Computed values

Calculations on a N interstitial in diamond cubic Si in Fd-3m, no. 227 (q = -1, defect density 1×10²⁰ cm⁻³, without phonon-carrier scattering) with r2SCAN + T-matrix and Boltzmann transport (remark: this method missed its lab check on dopants that give free carriers; rough, as an atom is too loosely held to be harmonic; its structure depends on the supercell's size) yield a reduction in lattice thermal conductivity at 300 K of 39 % and a defect-induced thermal resistivity at 300 K of 3.9 m K/kW.
With HSE06 (partly with r2SCAN force constants) + T-matrix and Boltzmann transport, we obtain for La on B's site in BN in F-43m (charge +2, no free-carrier scattering, 1e20 defects/cm³) (remark: the same calculation in r2SCAN missed its lab check on dopants that give free carriers; the defect's scattering is probably a little low; from a small supercell, whose images affect the defect strongly) a reduction in lattice thermal conductivity at 300 K of 71 % and a defect-induced thermal resistivity at 300 K of 2.7 m K/kW.